MgSc2In (space group Fm-3m); DFT-r2SCAN; lattice constant a: 7.100 Å; density: 4.251 g/cm³; mean distance to the nearest neighbour: 3.074 Å
TaVIr2O8 (space group Immm); DFT-r2SCAN; lattice constant a: 6.185 Å; lattice constant b: 6.446 Å; lattice constant c: 6.502 Å; density: 9.536 g/cm³; mean distance to the nearest neighbour: 1.971 Å; shortest distance from Ir to its first shell of neighbours: 1.994 Å
Cs2PbBrI3 (space group Immm), (001) plane strained biaxially by -0.8%; DFT-r2SCAN; lattice constant a: 5.886 Å; lattice constant b: 6.209 Å; lattice constant c: 19.54 Å; density: 4.341 g/cm³; mean distance to the nearest neighbour: 3.304 Å; shortest distance from Br to its first shell of neighbours: 2.943 Å
Ca2LaNbO6 (space group R3), -2% biaxial strain in the (0001) plane; DFT-r2SCAN; lattice constant a: 5.656 Å; lattice constant c: 15.29 Å; density: 4.798 g/cm³; mean distance to the nearest neighbour: 2.086 Å; shortest distance from Nb to its first shell of neighbours: 1.943 Å; longest distance from Nb to its first shell of neighbours: 2.077 Å
InAlSeS (space group P3m1); HSE06+D3; lattice constant a: 3.781 Å; lattice constant c: 8.355 Å; density: 4.059 g/cm³; mean distance to the nearest neighbour: 2.480 Å; mean distance from In to its 4 nearest neighbours: 2.611 Å
InAl3N2As2 (space group P3m1), at 5 GPa; DFT-r2SCAN; lattice constant a: 3.603 Å; lattice constant c: 11.93 Å; density: 4.625 g/cm³; mean distance to the nearest neighbour: 2.136 Å; shortest distance from As to its first shell of neighbours: 2.314 Å; longest distance from As to its first shell of neighbours: 2.400 Å
Y2ScInN4 (space group P4/mmm); DFT-r2SCAN; lattice constant a: 4.768 Å; lattice constant c: 4.745 Å; density: 6.058 g/cm³; mean distance to the nearest neighbour: 2.373 Å
WPtCu (space group P4/nmm), (110) plane strained biaxially by +1%; DFT-r2SCAN; lattice constant a: 2.749 Å; lattice constant c: 11.35 Å; density: 17.14 g/cm³; mean distance to the nearest neighbour: 2.628 Å; shortest distance from W to its first shell of neighbours: 2.720 Å; longest distance from W to its first shell of neighbours: 2.941 Å